formula  symmetry  case  functional  remark  result
CoTeI  P2₁/m  -  r²SCAN+rVV10  -  hole mass (harmonic mean over directions) 1.242 m_e
zeta-Cu₁₀Sn₃  P6₃/m  Cd at the Sn position, 1 out of 6  PBEsol  doubtful  substitution energy 0.05 eV
Sc₃Ni₈Sn  Cm  neutral Sc-on-Ni antisite (site 2 of 4), supercell of 36 atoms  r2SCAN  -  mean outward shift of the defect site's first shell of neighbours 0.052 Å; largest shift of a host atom 0.137 Å
Nb5Se2  I4/mmm  sheet, 2 layers  MS-B86bl  -  density of states within about 0.2 eV of the Fermi level 0.753 states/eV per atom